At the r2SCAN level, the (101) surface of IrTaO4 [I41md] (remark: may be polar) shows a surface energy of 1.80 J/m2.

At the r2SCAN level, a (211)-oriented Y12Ni6Zn surface [Im-3] shows a surface energy of 1.17 J/m2.

At the r2SCAN+rVV10 level, a (011)-oriented Au3AsTe4 surface [Pmn21] shows a surface energy of 0.31 J/m2.

According to r2SCAN, a (131)-oriented Sc5SbSe5 surface [Cm] has a surface energy of 0.51 J/m2.

According to r2SCAN, a (013)-oriented La2SnO5 surface [Pnma] has a surface energy of 0.76 J/m2.

At the r2SCAN level, a (102)-oriented Ga2SnTe surface [I-42d] shows a surface energy of 0.53 J/m2.

According to r2SCAN, a (001)-oriented CuIn2AsTe2 surface [I-4m2] has a surface energy of 0.28 J/m2.

At the r2SCAN level, the (0001) surface of Zr3TaFe8 [R3m] shows a surface energy of 2.43 J/m2.

According to r2SCAN, the (101) surface of Cs2AgYBr6 [I4/m] has a surface energy of 0.16 J/m2.

According to r2SCAN+U, a (010)-oriented Ni5GeO4(BO3)2 surface [Pnma] (remark: may be polar) has a surface energy of 1.59 J/m2.

At the r2SCAN+rVV10 level, a (10-17)-oriented Na3NdBr6 surface [R3] shows a surface energy of 0.27 J/m2.

According to r2SCAN+rVV10, a (101)-oriented Tl2Cu2ZrTe4 surface [C2/m] has a surface energy of 0.36 J/m2.

According to r2SCAN, a (111)-oriented Ho4RhTl surface [F-43m] has a surface energy of 1.10 J/m2.

According to r2SCAN, a (11-20)-oriented CaZn4Se5 surface [P3m1] has a surface energy of 0.29 J/m2.

At the r2SCAN+rVV10 level, a (111)-oriented LaAg2Sb2 surface [P4/nmm] shows a surface energy of 0.63 J/m2.

At the r2SCAN level, a (001)-oriented Fe4CoGe surface [P4/mmm] shows a surface energy of 1.31 J/m2.

At the r2SCAN level, a (211)-oriented Ti2TaGe2 surface [P4/mbm] shows a surface energy of 1.94 J/m2.

At the r2SCAN level, a (011)-oriented Sc2SbSe surface [Pmmn] shows a surface energy of 0.84 J/m2.

According to r2SCAN, a (001)-oriented ScTi2Al5 surface [I4/mmm] has a surface energy of 1.58 J/m2.

According to r2SCAN+rVV10, a (120)-oriented Rb3SbSe4 surface [Pnma] (remark: perhaps lowered by a distortion) has a surface energy of 0.32 J/m2.

At the r2SCAN level, a (130)-oriented Ti4N surface [Cmmm] shows a surface energy of 2.11 J/m2.

According to r2SCAN+rVV10, the (100) surface of KNaSe [Pnma] has a surface energy of 0.40 J/m2.

According to r2SCAN, a (21-30)-oriented ErInO3 surface [P63cm] has a surface energy of 1.15 J/m2.

According to r2SCAN, a (001)-oriented RaCu2O2 surface [I41/amd] has a surface energy of 0.69 J/m2.